Simulation summary

Calculations on tetragonal CuFeMgMo [P4mm, #99] with DFT-PBE yield a density of states within about 0.2 eV of the Fermi level of 0.654 states/eV per atom, a mean Fermi velocity of 3.416 10⁵ m/s, a spin polarisation near the Fermi level of -31.69 % and a largest spin moment on one atom of 2.415 μB. Calculations on monoclinic MoO16V4W [C2, #5] with hybrid DFT (HSE06) (remark: doubtful: it includes the strain energy of another functional's geometry) yield an energy of mixing from V2WO8 and V2MoO8 in the Cmm2 structure of 1.154 meV/atom. With DFT-PBE, we obtain for a silver-on-rhenium substitution (Ag_{Re}) in orthorhombic ReTa [Cmmm, #65] (1 of 16 replaced) a density of states within about 0.4 eV of the Fermi level of 0.562 states/eV per atom. Measurements on BaTiO3 (Pm-3m) find a = 4.012 Å (perovskite). Calculations on cubic BaTiO3 [Pm-3m] with DFT (LDA) yield a lattice constant a of 3.945 Å. Calculations on Cd substituting for B in cristobalite-type BPO4 [I-4] (1 in 5) with DFT-PBE yield a substitution energy of 5.4 eV. With PBE+D3(BJ), we obtain for a 2D form of hexagonal SeTeW [P6_3mc, #186] (thickness of 2 layers) a calculated smallest direct gap of 0.942 eV. With PET-OMat-S (machine-learned potential), we obtain for orthorhombic CoFeNi2 [Pmm2, #25] a bulk modulus of 184 GPa. Calculations on a manganese-on-cobalt substitution (Mn_{Co}) in orthorhombic CoNi2Si6 [Immm, #71] (1 of 4 replaced) with DFT (r2SCAN) yield a density of states within about 0.4 eV of the Fermi level of 0.188 states/eV per atom. As measured, Cu2O (Pn-3m) has an electron affinity of 3.1 eV (approximate value). Calculations on the (111) facet of cuprite (red copper oxide) (7.3 Å slab) with AM05 yield an electron affinity of 4.2 eV. Calculations on the (100) facet of orthorhombic GeSiW [Cmcm, #63] (9.3 Å slab) with r2SCAN+rVV10 yield a work function of 4.5 eV. Calculations on monoclinic C3N3NbRuTi4 [Pm, #6] with LAK yield a density of states within about 0.4 eV of the Fermi level of 0.285 states/eV per atom. With DFT-PBE, we obtain for the (100) surface of PtPdGe2 [Pmn21] (3.7 Å film) a work function of 4.8 eV. Calculations on Cr2GaC MAX phase [P63/mmc] with MACE-MPA-0 (machine-learned potential) yield a formation energy of -0.2 eV/atom. With PBE+U, we obtain for a vanadium-on-zirconium substitution in cubic barium zirconium oxide (1 of 8 replaced) a net spin moment of the cell of 1 μB and a largest spin moment on one atom of 1.116 μB. With DFT-PBE, we obtain for the (110) surface of IrNiCuAl3 [P4mm] (4.2 Å film) a work function of 4.8 eV. Calculations on tetragonal PPbSY [P4/mmm, #123] with rev-vdW-DF2 yield a calculated band gap of 0.0 eV. Calculations on an arsenic-on-sulfur substitution (As_{S}) in trigonal HfS2Se2Zr [P-3m1, #164] (1 of 8 replaced) with PBE+D3(BJ) (remark: doubtful) yield a substitution energy of 2.6 eV. With DFT-PBE, we obtain for a 2D form of CrMn2O6 a magnetic moment of 0.9 μB/atom. Calculations on trigonal C3NbTaTi [P3m1, #156] with DFT-PBEsol yield an elastic constant C33 of 548.2 GPa and an elastic constant C44 of 243.4 GPa. When bulk As2Se3 (monoclinic, P21/c) is measured, the optical gap is 2.0 eV (single crystal, 10 K, direct-transition fit to absorption edge). With PBE+D3(BJ), we obtain for a sheet of As2Se3 [P21/c] (3 layers) a calculated band gap of 1.0 eV. With DFT-PBEsol, we obtain for the (001) surface of In3GaBi4 [I-42m] (14.7 Å film) a surface energy of 0.3 J/m2. With HSE06@PBE, we obtain for a 2D form of monoclinic PtS2Se2Sn [C2/m, #12] (thickness of 2 layers) a calculated smallest direct gap of 1.480 eV. With DFT-PBE, we obtain for tetragonal Ni2TiW [P4/mmm, #123] a density of states within about 0.2 eV of the Fermi level of 0.920 states/eV per atom, a mean Fermi velocity of 2.951 10⁵ m/s, a largest spin moment on one atom of 0.000 μB and a spin polarisation near the Fermi level of 0.90 %. With r2SCAN+rVV10, we obtain for Al2InGaN2As2 [Cmm2] a density of states within about 0.4 eV of the Fermi level of 0.218 states/eV per atom.